Crystal & Space group & Case & Functional & Remark & Result \\
\hline
trigonal AlB$_2$N$_3$ & P3m1 & biaxially strained by -1% in the (11$\bar{2}$0) plane & DFT-r2SCAN & without LO-TO splitting & highest optical phonon frequency at Γ 1200 1/cm \\
rhombohedral yttrium molybdenum oxide Y$_6$MoO$_{12}$ & R$\bar{3}$ & shear strain of +3% between the [11$\bar{2}$0] and [1$\bar{1}$00] directions & DFT-r2SCAN & - & ε$_s$ 28.3 \\
monoclinic Li$_2$Tl$_2$STe$_3$ & C2 & biaxially strained by -0.5% in the (001) plane & DD-r²SCANH+SOC & - & calculated energy band gap 1.38 eV \\
Y2ScInO & P4/mmm & - & optB88-vdW & - & formation energy from the elements -1.59 eV atom⁻¹ \\
orthorhombic ordered MgGe$_{0.5}$Si$_{0.5}$ & Amm2 & - & DFT-PBEsol & - & N(E) within ~0.2 eV of E$_F$ 0.334 states/eV per atom; direction-averaged ω$_p$ 5.861 eV; ⟨ρλ⟩ (orientational average) 13.17 10⁻¹⁶ Ω m² \\
orthorhombic tin oxide Sn$_3$O$_4$ & Pbam & with the lattice vectors of Pb$_3$O$_4$ & DFT-HSE06 & - & calculated minimum direct energy gap 2.328 eV \\
tetragonal Mo-Ir-Rh compound Mo$_2$IrRh & P4/mmm & - & DFT-r2SCAN & - & N(E) within ~0.2 eV of E$_F$ 0.494 states/eV per atom; mean carrier speed at the Fermi energy 7.234 10⁵ m/s \\
tetragonal Sc-Co-Ir-Sn compound Sc$_6$CoIr$_3$Sn$_2$ & I4mm & - & DFT-HSE06 & - & calculated energy band gap 0.00 eV \\